Relaxed structures from a DFT study of the reaction Rh(acac)(cod)* + O* → Rh(cyclo[CH2CH2CHCHCH2CHCHCH])(acac)* + OH* on Rh(111) precovered with 7.6 O per nm²

They can include metastable forms and reference structures, such as a clean host or a free molecule. Learned potentials proposed many of the starting structures, and made any amorphous part.

A slab (O12Rh100), relaxed in rev-vdW-DF2 with the first 50 atoms held:
112
Lattice="13.4753 0 0 -6.7377 11.67 0 0 0 27.5" pbc="T T F"
Rh 0 1.556 6
Rh 2.695 1.556 6
Rh 5.39 1.556 6
Rh 8.085 1.556 6
Rh 10.78 1.556 6
Rh -1.347 3.89 6
Rh 1.348 3.89 6
Rh 4.043 3.89 6
Rh 6.738 3.89 6
Rh 9.433 3.89 6
Rh -2.695 6.224 6
Rh 0 6.224 6
Rh 2.695 6.224 6
Rh 5.39 6.224 6
Rh 8.085 6.224 6
Rh -4.043 8.558 6
Rh -1.347 8.558 6
Rh 1.348 8.558 6
Rh 4.043 8.558 6
Rh 6.738 8.558 6
Rh -5.39 10.892 6
Rh -2.695 10.892 6
Rh 0 10.892 6
Rh 2.695 10.892 6
Rh 5.39 10.892 6
Rh 1.348 0.778 8.2
Rh 4.043 0.778 8.2
Rh 6.738 0.778 8.2
Rh 9.433 0.778 8.2
Rh 12.128 0.778 8.2
Rh 0 3.112 8.2
Rh 2.695 3.112 8.2
Rh 5.39 3.112 8.2
Rh 8.085 3.112 8.2
Rh 10.78 3.112 8.2
Rh -1.347 5.446 8.2
Rh 1.348 5.446 8.2
Rh 4.043 5.446 8.2
Rh 6.738 5.446 8.2
Rh 9.433 5.446 8.2
Rh -2.695 7.78 8.2
Rh 0 7.78 8.2
Rh 2.695 7.78 8.2
Rh 5.39 7.78 8.2
Rh 8.085 7.78 8.2
Rh -4.043 10.114 8.2
Rh -1.347 10.114 8.2
Rh 1.348 10.114 8.2
Rh 4.043 10.114 8.2
Rh 6.738 10.114 8.2
Rh 4.045 2.328 10.344
Rh 2.681 4.664 10.349
Rh -0.004 9.337 10.34
Rh 5.393 9.349 10.337
Rh 8.076 9.337 10.342
Rh 0.006 0.001 10.395
Rh 2.696 0.009 10.39
Rh 5.378 0.004 10.38
Rh 8.075 0.001 10.376
Rh 10.786 0.01 10.377
Rh 1.344 2.318 10.396
Rh 6.74 2.319 10.364
Rh 9.436 2.333 10.417
Rh 12.127 2.332 10.36
Rh -2.686 4.67 10.368
Rh -0.004 4.663 10.394
Rh 5.389 4.652 10.361
Rh 8.086 4.652 10.372
Rh -4.038 7.012 10.379
Rh -1.362 7.008 10.361
Rh 1.338 6.999 10.351
Rh 4.044 7.006 10.352
Rh 6.742 6.992 10.363
Rh -2.691 9.343 10.39
Rh 2.711 9.35 10.361
Rh 4.041 3.976 12.548
Rh 5.388 6.174 12.502
Rh 2.69 6.274 12.521
Rh 1.43 8.551 12.507
Rh 6.7 3.905 12.577
Rh 1.365 3.976 12.632
Rh 9.407 3.963 12.626
Rh 0.031 6.249 12.564
Rh 8.039 6.251 12.573
Rh 4.007 8.531 12.599
Rh 6.713 8.484 12.581
Rh -4.126 8.564 12.569
Rh 0.003 10.818 12.555
Rh 2.628 10.845 12.562
Rh 5.424 10.8 12.641
Rh -5.378 10.886 12.57
Rh 0.06 1.493 12.682
Rh 2.708 1.598 12.694
Rh 5.416 1.569 12.664
Rh 8.031 1.552 12.661
Rh -1.337 3.877 12.652
Rh -2.691 6.288 12.695
Rh -1.312 8.509 12.662
Rh 10.767 1.483 12.87
Rh -2.686 10.856 12.854
O 0.053 3.138 13.84
O 9.291 0.603 13.894
O 12.233 0.628 13.916
O 4.064 0.857 13.917
O 6.733 2.464 13.9
O 10.729 3.2 13.868
O 2.787 3.267 13.85
O 9.325 5.562 13.876
O -1.224 6.929 13.91
O 5.372 9.17 13.856
O -4.217 10.014 13.893
O -1.176 10.058 13.91
